Simulation summary

Compound & Symmetry & System & Method & Remark & Net spin moment of the cell [μB] & Largest spin moment on one atom [μB] \\
\hline
HfTiZn2 & P4/mmm & neutral Ti-on-Zn antisite, 32-atom cell & r2SCAN & doubtful: the moment doesn't fit the electron count, so bands are partly filled on this k-mesh & 1.762 & 1.416 \\